First-principles data

Task: estimate the SevenNet-0 (machine-learned potential) result for SnO (Pmn2₁) (remark: doubtful: it includes the strain energy of another functional's geometry).
Answer: relative energy E_rel (reference: Cmc21 structure) -35.00 meV/atom